Simulation summary

formula & system & functional & remark & result \\
\hline
a-GaZnO (Ga:Zn = 2:1) & Ga atom (neighbours O at 1.82, 1.85, 1.86 and 1.89 Å; nearest metal Ga at 3.03 Å; 4.31 Å from the defect) at an O vacancy (charge +1; the missing O was bonded to 2 Ga and 1 Zn; nearest metals Zn at 1.6 Å, Ga at 1.7 Å, Ga at 3.1 Å, Ga at 3.3 Å and Ga at 3.3 Å) & HSE06 on r²SCAN geometries & a learned potential made the glass; this form is never the stable one in HSE06 & spin-up minus spin-down s-electron count in the atomic PAW sphere 0.006 electrons; p-electron spin moment of the atom within its PAW sphere 0.006 electrons; d component of the site-projected spin magnetisation (PAW sphere) 0.001 electrons \\
the reaction cyclo[CH2CH2CH2CH2CH2CH2CH2CH]* → cyclo[CH2CH2CH2CH2CH2CH2CHCH]* + H* on Al-terminated θ-CuAl2(001) & - & rev-vdW-DF2 & - & TS C···H distance (bond cleavage) 1.92 angstrom; imaginary frequency of the transition state (magnitude, rigid slab) 340 cm^-1; net QTAIM charge on the adsorbate in the transition state -0.91 e; ZPE correction to E_a,fwd -0.18 eV \\